Calculated properties

crystal  system  functional  remark  result
amorphous phase of InGaZnO4 (3 K/ps quench)  Ga atom (neighbours O at 1.81, 1.85 and 1.94 Å; nearest metal Zn at 2.99 Å; 1.82 Å from the defect) with the most spin in its sphere at an O vacancy (charge +1; the missing O was bonded to 1 In, 1 Ga and 2 Zn; nearest metals Ga at 1.8 Å, Zn at 2.1 Å, Zn at 2.5 Å, In at 2.6 Å and Ga at 3.5 Å)  HSE06 on r²SCAN geometries  not checked against measurements; a learned potential made the glass; it may ionize in a larger cell; this method's Ga and In couplings were 30 to 70% too small in two measured radicals; the isotropic part lacks core polarization; this form is never the stable one in HSE06  isotropic ⁶⁹Ga hyperfine coupling 1422 MHz; principal ⁶⁹Ga hyperfine value (smallest in size) 1366 MHz; principal ⁶⁹Ga hyperfine value (middle in size) 1369 MHz; principal ⁶⁹Ga hyperfine value (largest in size) 1532 MHz
non-crystalline Ga-Zn oxide of metal composition Ga:Zn = 5:1  Ga atom (neighbours O at 1.87, 1.88, 1.98, 1.99 and 2.01 Å; nearest metal Ga at 2.71 Å; 4.67 Å from the defect) at an O vacancy holding one H (charge 0; as H on metal; the missing O was bonded to 3 Ga and 1 Zn; nearest metals Ga at 1.6 Å, Ga at 1.9 Å, Ga at 2.3 Å, Zn at 2.7 Å and Ga at 3.4 Å)  LAK on r²SCAN geometries  not checked against measurements; a learned potential made the glass; the isotropic part lacks core polarization; this form is never the stable one in HSE06  isotropic ⁶⁹Ga hyperfine coupling 26.3 MHz; principal ⁶⁹Ga hyperfine value (smallest in size) 25.3 MHz; principal ⁶⁹Ga hyperfine value (middle in size) 25.4 MHz; principal ⁶⁹Ga hyperfine value (largest in size) 28.3 MHz
Ga2O3 (amorphous)  metal with the most spin at interstitial H (charge 0; with one electron trapped on metals)  DFT (r2SCAN)  not checked against measurements; a learned potential made the glass; this method's Ga and In couplings were 30 to 70% too small in two measured radicals; the isotropic part lacks core polarization; such forms are almost never the stable ones; some sites may ionize in a larger cell  isotropic ⁶⁹Ga hyperfine coupling (mean over 4 sites where that is Ga) 2732 MHz; isotropic ⁶⁹Ga hyperfine coupling (lowest of 4 sites where that is Ga) 2390 MHz; isotropic ⁶⁹Ga hyperfine coupling (highest of 4 sites where that is Ga) 3252 MHz; scatter (1σ) of the isotropic ⁶⁹Ga hyperfine coupling (over 4 sites where that is Ga) 392 MHz
non-crystalline In-Ga oxide of metal composition In:Ga = 1:5  Ga atom (neighbours O at 1.88, 1.89, 1.93 and 1.94 Å; H at 1.96 Å; nearest metal Ga at 2.93 Å; 1.96 Å from the defect) at an O vacancy holding two H (charge +1; as H2; the missing O was bonded to 3 Ga; nearest metals Ga at 2.2 Å, Ga at 2.2 Å, Ga at 2.5 Å, In at 3.5 Å and Ga at 3.7 Å)  DFT (r2SCAN)  not checked against measurements; a learned potential made the glass; it may ionize in a larger cell; this method's Ga and In couplings were 30 to 70% too small in two measured radicals; the isotropic part lacks core polarization; this form is never the stable one in HSE06  isotropic ⁶⁹Ga hyperfine coupling 923 MHz; principal ⁶⁹Ga hyperfine value (smallest in size) 887 MHz; principal ⁶⁹Ga hyperfine value (middle in size) 890 MHz; principal ⁶⁹Ga hyperfine value (largest in size) 993 MHz